Computed values

Within HSE06 on r2SCAN geometries, an O atom (bonded to 2 In and 2 Zn; 2.58 Å from the defect) at interstitial H (charge -1; as H on metal; nearest metals Zn at 1.6 Å, In at 2.0 Å, Zn at 2.3 Å, Zn at 2.8 Å and In at 3.3 Å) in amorphous In-Zn-O with In:Zn = 1:2 (remark: such values missed their lab check; a learned potential made the glass; usually not the lowest form at this charge) is found to have a ¹⁷O quadrupolar coupling constant C_Q of 2.37 MHz.

An O atom (bonded to 4 In; 3.39 Å from the defect) (the lower in coupling of 2 such) at an O vacancy (charge 0; the missing O was bonded to 3 In; nearest metals In at 1.7 Å, In at 2.1 Å, In at 2.1 Å, In at 3.1 Å and In at 3.6 Å) in amorphous In-Ga-Zn oxide (In:Ga:Zn = 10:1:1) was studied in LAK on r2SCAN geometries (remark: such values missed their lab check; a learned potential made the glass), where its ¹⁷O quadrupolar coupling constant C_Q equals -2.43 MHz.